Calculated properties

Task: estimate the r²SCAN result for Si segregated at the Σ9 (114)[1-10] symmetric tilt grain boundary in bcc Mo (one solute atom per 0.84 nm²) (remark: not checked against measurements).
Answer: free-surface segregation energy from a substitutional site in bulk Mo (negative if bound) (solute left where the cleavage finds it) -1.76 eV